Simulation summary

formula  system  theory  remark  areal density of contacts from the film's Zr to the electrode's Mo [per nm²]  shortest length of contacts from the film's Zr to the electrode's Mo [Å]  mean length of contacts from the film's Zr to the electrode's Mo [Å]
a shorted capacitor of polar (Pca21) ZrO2 (001) between Mo(110) electrodes  8 cation planes thick, bcc Mo strained to fit the film, abrupt single-domain model, polarization counted from cubic fluorite, with 1 O removed for each outermost cation at its top interface, polarized toward the top interface, at the interface that the polarization points toward  r²SCAN+rVV10  not checked against measurements; the film reconstructed here  33.8  2.68  3.27